DFT results

[PET-OMat-S (machine-learned potential)] orthorhombic Y2Cu2Sn in Cmmm: bulk modulus B = 74 GPa
[r²SCAN] tetragonal TaPd2Ni in P4/mmm, -3.6% biaxial strain in (001), no Poisson relaxation: lowest optical phonon frequency at Γ (imaginary shown as negative) = 126.9 cm-1